Crystal, Case, experiment, Theory, Result
zinc-blende lead sulfide, -, "PbS (rocksalt, Fm-3m): smallest direct gap = 0.41 eV (300 K)", HSE06, calculated min. direct gap 1.778 eV
sphalerite (zinc sulfide), -1% [111] uniaxial strain, -, MACE-MPA-0 (machine-learned potential), strain energy 0.730 meV atom⁻¹; tension-positive uniaxial stress -1.149 GPa